DFT results

ligand-exchange pathway from IrHF5 + SiH4 to IrH2F4 + SiH3F in the gas phase | ωB97X-D3(BJ) (remark: a species has a lower, rearranged form) | reaction entropy at 298 K and 1 bar: 16.1 J/(mol K) | zero-point contribution to the reaction enthalpy: 4.2 kJ/mol